A C atom (in C12H35HfN4; bonded to 3 H and N; one of 4 alike) of reacted Hf(NEtMe)4 (turned into C12H35HfN4 (with H3 from the slab, on O)) on TiN(111), with a full layer of O in the places of the next N, and H on one O in three (coverage 0.62 per nm²) was studied in r²SCAN on r²SCAN+rVV10 geometries (remark: an idealized termination; other products may be lower), where its ground-state q_Bader(C) equals 0.23 e and its range of initial-state C 1s core-level shifts among like atoms (max − min) equals 0.69 eV.